DFT results

| crystal | symmetry | case | method | remark | result |
|---|---|---|---|---|---|
| MgCr3Fe2O8 | R3m | - | r²SCAN | doubtful: the run may have ended in a false, metastable or unconverged electronic or spin state | average DOS within approximately ±0.4 eV of the Fermi level 0.414 states/eV per atom; near-EF spin polarization -4.07 %; maximum local spin moment 3.833 μB |
| Al₄CaMg₈ | No. 12 | - | HSE12s | - | average DOS within approximately ±0.4 eV of the Fermi level 0.351 states/eV per atom |
| La3Cu3Al | P21/m | neutral Cu vacancy (9-fold site), 28-atom cell | r²SCAN+rVV10 | - | average DOS within approximately ±0.4 eV of the Fermi level 0.855 states/eV per atom |
| TaWMo4P6 | P1 | - | PBEsol | - | average DOS within approximately ±0.4 eV of the Fermi level 0.434 states/eV per atom |
| Fe₆Ge₄Zr | No. 166 | - | LDA | not the ground state | average DOS within approximately ±0.4 eV of the Fermi level 0.825 states/eV per atom; near-EF spin polarization -23.84 %; maximum local spin moment 2.483 μB |
| Ni₄ScTi₇ | No. 8 | far pair | PBEsol | - | average DOS within approximately ±0.4 eV of the Fermi level 1.370 states/eV per atom; pair binding energy (negative = bound) -0.455 eV |
| epsilon-dititanium nitride | - | Ce_Ti, 25% Ce | TM | - | average DOS within approximately ±0.4 eV of the Fermi level 1.140 states/eV per atom |
| CoPt3 | Pm-3m | Re substituting for Co, 1 in 8 | HSE06 | - | average DOS within approximately ±0.4 eV of the Fermi level 0.474 states/eV per atom; near-EF spin polarization -5.98 %; total spin moment per cell 25.18 μB; maximum local spin moment 2.529 μB |
| Mg2RhAl4Ge2 | C2/m | neutral Ge vacancy, 36-atom cell | PBEsol | - | average DOS within approximately ±0.4 eV of the Fermi level 0.281 states/eV per atom |
| Ga₂YZn₆ | No. 123 | neutral Ga_Y, 36-atom cell | optPBE-vdW | - | average DOS within approximately ±0.4 eV of the Fermi level 0.274 states/eV per atom |
| Ga₆LaRh | No. 123 | neutral v_Rh, 32-atom cell | HSE12s | - | average DOS within approximately ±0.4 eV of the Fermi level 0.271 states/eV per atom |
| AlAuHf | No. 187 | - | PBEsol | doubtful | average DOS within approximately ±0.4 eV of the Fermi level 0.491 states/eV per atom |
| MgNbPt₂ | No. 123 | - | PBEsol | - | average DOS within approximately ±0.4 eV of the Fermi level 0.417 states/eV per atom |
| Hf2Cr3Si | P63/mmc | - | HSE06 | - | average DOS within approximately ±0.4 eV of the Fermi level 0.643 states/eV per atom |
| B₄Ir₃Zr | No. 176 | O_B (6-fold site), 1 in 16 | HSE06 | - | average DOS within approximately ±0.4 eV of the Fermi level 0.159 states/eV per atom |
| ZrNi2Si2 | I4/mmm | Au substituting for Ni, 1 in 10 | HSE06 | - | average DOS within approximately ±0.4 eV of the Fermi level 0.363 states/eV per atom |
| MnTa₃ | No. 223 | - | PBEsol | - | average DOS within approximately ±0.4 eV of the Fermi level 1.061 states/eV per atom |
| In₄Mg₅Pd₄ | No. 2 | neutral Mg_In, 26-atom cell | r²SCAN+SOC | doubtful | average DOS within approximately ±0.4 eV of the Fermi level 0.255 states/eV per atom |
| La4Sn3 | I-43d | Ca substituting for La, 6.25% Ca | optB88-vdW | doubtful | average DOS within approximately ±0.4 eV of the Fermi level 0.717 states/eV per atom |
| AuSbSe₃Sr | No. 11 | - | r²SCAN | - | average DOS within approximately ±0.4 eV of the Fermi level 0.082 states/eV per atom |
| Sc4FeCoSi2Ge2 | Cm | - | HSE06 | - | average DOS within approximately ±0.4 eV of the Fermi level 0.414 states/eV per atom; mixing enthalpy with respect to C2/m Sc₂FeSiGe and C2/m Sc₂CoSiGe -1.628 meV atom⁻¹ |
| Ag₄PdSr | No. 187 | neutral Oᵢ, 36-atom cell | HSE06 | doubtful | average DOS within approximately ±0.4 eV of the Fermi level 0.212 states/eV per atom |
| FeCoNi2B2 | Cm | Mn substituting for Co, 1 in 6 | HISS | - | average DOS within approximately ±0.4 eV of the Fermi level 0.162 states/eV per atom; near-EF spin polarization 45.33 %; total spin moment per cell 34.37 μB; maximum local spin moment 3.834 μB |
| La₅Sb₃ | No. 193 | - | PBEsol | - | average DOS within approximately ±0.4 eV of the Fermi level 1.040 states/eV per atom |
| HfMn4Ga | F-43m | neutral Ga-on-Hf antisite, 24-atom cell | HSE06 | - | average DOS within approximately ±0.4 eV of the Fermi level 0.387 states/eV per atom; near-EF spin polarization 3.40 %; total spin moment per cell 54.15 μB; maximum local spin moment 3.582 μB |
| AgAl₄Co₂Ni | No. 65 | - | r²SCAN+rVV10 | - | average DOS within approximately ±0.4 eV of the Fermi level 0.451 states/eV per atom |
| In₂Pt₉W | No. 123 | - | AM05 | - | average DOS within approximately ±0.4 eV of the Fermi level 0.539 states/eV per atom |
| ordered Sr₀.₂₅Ca₀.₇₅Zn₂ | No. 8 | neutral Nᵢ, 36-atom cell | PBEsol | - | average DOS within approximately ±0.4 eV of the Fermi level 0.497 states/eV per atom |
| TaMoS2Se2 | P2/m | - | HSE06+D3(BJ) | - | average DOS within approximately ±0.4 eV of the Fermi level 0.327 states/eV per atom |
| HfSnTaSe6 | R3 | - | HSE06+D3(BJ) | - | average DOS within approximately ±0.4 eV of the Fermi level 0.180 states/eV per atom |
| AgAu₂Nb | No. 8 | neutral Auᵢ, 36-atom cell | r²SCAN+SOC | - | average DOS within approximately ±0.4 eV of the Fermi level 0.475 states/eV per atom |
| Sc3GaO | P63/mmc | - | vdW-DF3-opt2 | - | average DOS within approximately ±0.4 eV of the Fermi level 0.808 states/eV per atom |